First-principles data

Compound & Space group & Theory & K$_0$ [GPa] \\
\hline
Hf$_2$BTe & R-3m, No. 166 & GGA-PBEsol & 129 \\